Fe7Pt8Mn in Cmmm
functional: PBEsol
enthalpy of formation: -0.21 eV atom⁻¹

NiAu4 in Im-3m
functional: PBEsol
enthalpy of formation: 0.33 eV atom⁻¹

Sn4Ge9Si3 in P3m1
functional: PBEsol
enthalpy of formation: 0.07 eV atom⁻¹

Sn2Si4C5Ge in P3m1, No. 156
functional: LDA
remark: doubtful: it includes the strain energy of another functional's geometry
enthalpy of formation: 0.18 eV atom⁻¹

Janus SnSSe in P3m1
functional: PET-MAD-S 1.6+D3(BJ) (machine-learned potential)
enthalpy of formation: -0.50 eV atom⁻¹

AgCuAs2Se2 in Pmn2_1, No. 31
functional: PET-OMat-S (machine-learned potential)
enthalpy of formation: -0.08 eV atom⁻¹

B2NP in P-6m2, No. 187
functional: rev-vdW-DF2
enthalpy of formation: 0.12 eV atom⁻¹

NiCu in Cmmm
functional: PBE
remark: doubtful: it includes the strain energy of another functional's geometry
enthalpy of formation: 0.09 eV atom⁻¹

SnPbO2 in Cmc2_1, No. 36
functional: rev-vdW-DF2
enthalpy of formation: -1.29 eV atom⁻¹

PdTe2 (palladium ditelluride) in Pa-3, No. 205
functional: rev-vdW-DF2
enthalpy of formation: -0.30 eV atom⁻¹
expt.: PdTe2 (P-3m1): formation enthalpy = -75.75 kJ/mol (298.15 K, solution calorimetry)

Na2Ca6BiSbO12 in R-3, No. 148
functional: PBE+D3
remark: doubtful: it includes the strain energy of another functional's geometry
enthalpy of formation: -2.46 eV atom⁻¹

CrVO4 (chromium orthovanadate) in Pmn2_1, No. 31
functional: PBEsol
enthalpy of formation: -2.15 eV atom⁻¹